Simulation summary

[PBEsol on r²SCAN geometries] hexagonal Ti (P63/mmc, no. 194), Ir dissolved (remark: the same calculation in r2SCAN missed its lab check on differences between solutes; this route is in doubt): equilibrium vacancy-mechanism diffusion activation energy Q, measured from its lowest-energy site = 2.85 eV
[optB86b-vdW on r²SCAN geometries] cubic Mo (Im-3m, no. 229), Sb dissolved (remark: the same calculation in r2SCAN missed its lab check on differences between solutes): equilibrium vacancy-mechanism diffusion activation energy Q, measured from its lowest-energy site = 3.95 eV
[RPBE on r²SCAN geometries] cubic Au (Fm-3m, no. 225), Bi dissolved (remark: the same calculation in r2SCAN missed its lab check on differences between solutes): equilibrium vacancy-mechanism diffusion activation energy Q, measured from its lowest-energy site = 0.54 eV
[PBEsol on r²SCAN geometries] hexagonal Hf (P63/mmc, no. 194), Ir dissolved (remark: the same calculation in r2SCAN missed its lab check on differences between solutes): equilibrium vacancy-mechanism diffusion activation energy Q, measured from its lowest-energy site = 3.15 eV